Computed values

tetragonal V5Se4 in I4/m, #87, +0.75% (001) biaxial strain | PBEsol | E(ε) − E(0): 1.287 meV atom⁻¹ | average in-plane stress (tensile positive): 1.911 GPa
tetragonal CoRh4 in I4/m, #87 | SevenNet-0 (machine-learned potential) | shear modulus (VRH average): 66.63 GPa | VRH-averaged elastic modulus E: 183.5 GPa | elastic stiffness c11: 315.6 GPa | elastic stiffness c12: 201.8 GPa | elastic stiffness c13: 227.0 GPa | elastic stiffness c33: 291.6 GPa
monoclinic NiN4H6O4 in C2/m, #12, under an applied pressure of 4 GPa | rev-vdW-DF2 (remark: doubtful) | average electron effective mass: 1.62 m₀
Hg6Se5Te in P-3m1 | vdW-DF-C09 (remark: doubtful) | average DOS within approximately ±0.4 eV of the Fermi level: 0.391 states/eV per atom
trigonal MgAl2SnO6 in P-3m1, #164, under an applied pressure of 1.5 GPa | SCAN+rVV10 | median optical excitation energy: 10.44 eV
W4SiC in P4/mcc | r2SCAN-L | computed energy band gap: 0.00 eV
NaLaZr2O6 in P4/mmm | MACE-MPA-0 (machine-learned potential) | bulk modulus K: 166 GPa
triclinic AgHg2InSe2S2 in P1, #1 | PET-OMat-S (machine-learned potential) | bulk modulus K: 46 GPa
orthorhombic Ca4Pd3Zn in Pmm2, #25 | PBEsol | E_f: -0.55 eV/atom
rhombohedral ordered Cd0.4Zn0.6S0.4Te0.6 in R3m, #160 | HSE06 | volume: 27.5 Å^3/atom
trigonal Al6Se5S in P3m1, #156, -1.5% (0001) biaxial strain | r2SCAN+D3(BJ) | average electron effective mass: 0.50 m₀
monoclinic Co3IrGe4 in C2/m, #12 | HSE06 | computed energy band gap: 0.00 eV
orthorhombic BaRuN3 in Pmc21, #26 | PET-OMat-S (machine-learned potential) (remark: without LO-TO splitting) | highest-frequency Γ mode without LO–TO splitting: 1874 cm-1
orthorhombic Zr2NbMoS8 in Imm2, #44 | LDA | average DOS within approximately ±0.4 eV of the Fermi level: 0.366 states/eV per atom
hexagonal Ba3SrTa2O9 in P63/m, #176, +2.4% biaxial strain parallel to (0001), zero out-of-plane strain | HSE06 | computed energy band gap: 5.62 eV
Ru2NiCu5 in P3m1 | vdW-DF3-opt2 | volume: 12.1 Å^3/atom